Simulation summary

r2SCAN run on a regular C-C bond with added 2 F near the interface of SiO2 on the polar faces of 4H-SiC (model 4), 1.1 Å into the 4H-SiC from interface 1, the Si face, (0001), of 4H-SiC against SiO2 (remark: one site in one model; a metastable level in HSE06; the passivant doesn't stay bonded at the defect; the defect moves or rebonds away from this site; the same calculation in HSE06 missed its lab check) finished: thermodynamic transition level ε(0/-1) relative to the 4H-SiC valence band maximum = 1.51 eV, thermodynamic transition level ε(-1/-2) relative to the 4H-SiC valence band maximum = 1.22 eV